InP (indium phosphide), O–P complex (OP–PIn), charge +3, atom: In with 3 P at 2.50 to 2.51 Å, 2.9 Å from the defect / r2SCAN / net Bader charge on In in the ground state: 0.82 e / change in In Bader charge relative to the perfect crystal: 0.00 e
In_Pd substitutional defect in amorphous Pd₈₀Si₂₀, sample mean, one value per site / r2SCAN (remark: a learned potential made the glass) / Q_B(In): 0.80 e / volume assigned to indium by Bader partitioning of the charge density: 14.8 Å³ / In magmom: 0 Bohr magnetons / d_min(In–X), X = any neighbouring atom: 2.67 angstrom
Si(111)–OH (one Si–OH bond on each surface Si), In atom (in C2H6In; bonded to 2 C, and to O of the surface) of reacted InMe3 (split into C2H7InO (with OH from the slab, with no bond to the surface) and CH3 (on Si)), θ = 0.87 nm⁻² / r2SCAN on r2SCAN+rVV10 geometries (remark: an idealized termination; other products may be lower; less sure, as electrons probably drifted into a level that the hole pulls down) / QTAIM charge of In in the presence of the core hole, including the hole's charge: 1.70 e / extra electrons in the adsorbate's Bader volumes with the core hole relative to the ground state (overestimate of charge transfer): 0.26
p(2×2)-O/Ir(111) (0.25 ML, fcc hollow), In atom (bonded to 3 Cl, and to 3 Ir of the surface) of intact adsorbed InCl3, θ = 0.98 nm⁻² / r2SCAN on r2SCAN+rVV10 geometries (remark: partly dissociated, with a bond stretched by over 18%) / net Bader charge of the indium atom in the ground state: 1.32 e / QTAIM charge of In in the presence of the core hole, including the hole's charge: 1.46 e / extra electrons in the adsorbate's Bader volumes with the core hole relative to the ground state (overestimate of charge transfer): 0.86
In interstitial in a-Ru₄₆W₂₈N₂₆, seeded in the largest open-volume sites and relaxed, site-averaged / r2SCAN (remark: a learned potential made the glass) / q_Bader(In) at the energy minimum: 0.64 e / QTAIM atomic volume of In at the equilibrium position: 16.3 Å³ / m_In at the local minimum: 0 Bohr magnetons / d_NN of In at its relaxed site: 2.44 angstrom
AlN(0001) with 3/4 ML of F (1 ML = one per top-layer Al atom), In atom (in C2H6In; bonded to 2 C, and to 2 F of the surface) of reacted InMe3 (split into C2H6In (on Al and F) and CH3 (on Al)), θ = 1.00 nm⁻² / r2SCAN on r2SCAN+rVV10 geometries (remark: the slab has an unscreened polarization field; other products may be lower) / net Bader charge of the indium atom in the ground state: 1.45 e / QTAIM charge of In in the presence of the core hole, including the hole's charge: 1.87 e / extra electrons in the adsorbate's Bader volumes with the core hole relative to the ground state (overestimate of charge transfer): 0.18
Ni2Si [Pnma], added In atom, having taken the site of one Si, which it pushed off / r2SCAN / net Bader charge of indium: 0.57 e / μ(In): 0 Bohr magnetons / relaxation volume: 27.3 Å³ / nearest In–Ni separation: 2.44 angstrom / nearest In–Si separation: 2.74 angstrom
bixbyite In₂O₃ exposing an adsorbate-free (111) plane, surface In atom (bonded to 5 O, and to Br of the adsorbate; 0.9 Å below the adsorbate-free surface's top heavy atom; one of 2 alike) beside reacted HBr (split into Br (on In) and H (on O)), θ = 0.56 nm⁻² / r2SCAN on r2SCAN+rVV10 geometries (remark: other products may be lower) / net Bader charge of the indium atom in the ground state: 1.89 e / QTAIM charge of In in the presence of the core hole, including the hole's charge: 2.30 e / initial-state In 3d5/2 CLS range over like atoms (max − min): 0.08 eV